Calculations on Ba2SnMnO6 (No. 123) with SevenNet-l3i5 (machine-learned potential) (remark: not the ground state; without LO-TO splitting) yield a highest zone-center phonon frequency of 592 cm⁻¹.
With PBEsol, we obtain for GaAlNP (Pmc21) (remark: without LO-TO splitting) a highest zone-center phonon frequency of 695 cm⁻¹.